| crystal | theory | remark | distance to the nearest Mo atom (at the step's foot) [Å] | Bader charge (at the step's foot) [e] | magnitude of its Hirshfeld spin moment (at the step's foot) [μB] |
|---|---|---|---|---|---|
| isolated Al adatom at a close-packed step edge of Mo(110) | r²SCAN+rVV10 | the slab's magnetism may be an artefact | 2.60 | 0.51 | 0.00 |